Computed values

compound  system  theory  remark  log10 of the site-normalized net reaction rate in s⁻¹ at 150 °C, with competing channels neglected  log10 of the site-normalized net reaction rate in s⁻¹ at 250 °C, with competing channels neglected  log10 of the site-normalized net reaction rate in s⁻¹ at 350 °C, with competing channels neglected
amorphous Si3N4 with 4.3 NH2 and 4.3 NH per nm²  reaction [CO2]H* + RuO4 → [CO2]ORuO2(OH)* at a full inhibitor layer of HCOOH (bound by HCOOH + NH2* → CHO2* + NH3; 4.3 per nm²), 1.16 nm² cell, gas at 10 Pa  transition-state theory on optB88-vdW//r²SCAN+rVV10  not checked against measurements; its edge-sharing tetrahedra may be unusually reactive; one patch of a glass that a learned potential made; the slab has a lower form; with estimated vibrations  -2.4  -2.0  -1.7
amorphous SiO₂ dried to 1.4 free OH per nm², with strained Si atoms exposed  reaction HfCl4 → HfCl3* + Cl* at a full inhibitor layer of aniline (bound by aniline → C6H6N* + H*; 1.4 per nm²), lateral cell area 1.45 nm², under 10 Pa of gas  transition-state theory on ωB97M-V//r²SCAN+rVV10  not checked against measurements; an unconfirmed saddle; one patch of a glass that a learned potential made; the product can fall back, so it assumes a further step that takes 1 s; the slab has a lower form; with estimated vibrations  -8.6  -7.5  -8.3